According to DFT-r2SCAN, orthorhombic Al₂As₄GeZn [#36] has a computed min. direct gap of 0.61 eV.

According to DFT-PBEsol, rhombohedral Pd₂Rh₄Ru [#166] has a G of 127 GPa and a Young's modulus of 331 GPa.

At the DFT-r2SCAN level, orthorhombic HfNb₂Os₂Ta₂W₁₂ [#65] shows a G of 136 GPa and a Young's modulus of 351 GPa.

According to r2SCAN+rVV10, a neutral Te vacancy defect in monoclinic Te₂₀Tm₁₃ [#10] (remark: 4f moments left out) has a change in total cell magnetization due to one vacancy of 0.00 Bohr magnetons.

At the r2SCAN+U level, Y3W3Mo2O20 [C2/c] shows a computed band gap E_g of 0.0 eV.

At the DFT-r2SCAN level, orthorhombic AsBiO₃ [#33] shows a computed min. direct gap of 3.39 eV.

At the r2SCAN+U level, triclinic CuO₂₄Sr₇Ta₄V₄ [#1] shows a total magnetic moment per atom of 0.2 Bohr magnetons per atom.

According to DFT-HSE06, orthorhombic strontium hydrogen phosphate (SrHPO₄) [#19] has a HSE06 Fermi surface complexity factor for electrons of 1, a smallest principal electron effective mass (HSE06) of 0.48 mₑ, a HSE06 electron effective mass along the heaviest direction of 0.50 mₑ, a smallest HSE06 direct gap between the first and second conduction bands near the band edge of 1.69 eV, an assured electron complexity factor (HSE06) of 1 and an assured electron density-of-states effective mass (HSE06) of 0.48 mₑ.

According to the study of doping limits (r2SCAN+rVV10, against HSE06's band edges), Ge2TeSe [R3m] has an upper limit of the Fermi level under n-type doping, measured down from the CBM of 0.33 eV and a p-type pinning level E_pin − E_VBM of -1.06 eV.

According to DFT-HSE06, orthorhombic Ac₃AlO₆ [#36] has a computed band gap E_g of 5.2 eV.

At the DFT-r2SCAN level, monoclinic C₅HfNbTaTi₂ [#8] shows a N(E_F) of 0.27 per eV per atom.

According to DFT-r2SCAN, orthorhombic BrCdPZn [#33] has a density of 4.56 g/cm^3, an energy relative to the most stable decomposition products of 19 meV/atom and a cohesive energy of 2.35 eV/atom.

At the DFT-r2SCAN level, GdCuGe24Si32P5H [P1] shows a heat of formation of 0.0 eV/atom.

According to r2SCAN+rVV10, monoclinic I₄Nb₃Se₈ [#10] has a mean specific surface energy of the Wulff polyhedron of 0.18 J m⁻², a percentage area of the main crystallographic form in the equilibrium habit of 36 %, a degree of flatness of the equilibrium particle shape of 1.72, a degree of elongation of the equilibrium particle shape of 1.46, a sphericity of the equilibrium crystal shape of 0.84 and an energy of formation for a particle 5 nanometres in size of -0.587 eV/atom.

According to DFT-r2SCAN, orthorhombic Hf₈N [#58] has a compression modulus of 126 GPa.

At the DFT-r2SCAN level, orthorhombic tin tungstate shows a self-trapping energy of the electron polaron of 0.17 eV and a depth of the electron polaron state below the conduction band minimum of 0.80 eV.